Calculated properties

gas-phase dissociative ionization e⁻ + InH3(NHMe2) → InH2(NHMe2)⁺ + H + 2 e⁻ by PBE0-D3(BJ)//ωB97X-D3(BJ) (remark: not checked against measurements) → E_th (thermochemical, 0 K) 8.51 eV